DFT results

According to r2SCAN+rVV10, monolayer α-In2Se3-type Al2SeTe2 whose planes run Se, Al, Te, Al, Te from the bottom (polar form with its fourfold metal at the bottom, uniform polarization reversal at fixed lattice, starting from fourfold metal below and sixfold above, s = path length over all atoms) (remark: not checked against measurements) has an energy relative to the start at s = 0.37 Å of 10.0 meV per 5-atom cell, an energy relative to the start at s = 0.75 Å of 33.4 meV per 5-atom cell, an energy relative to the start at s = 1.27 Å of 71.8 meV per 5-atom cell, an energy relative to the start at s = 1.63 Å of 92.9 meV per 5-atom cell, an energy relative to the start at s = 2.03 Å of 103.3 meV per 5-atom cell and an energy relative to the start at s = 2.52 Å of 125.4 meV per 5-atom cell.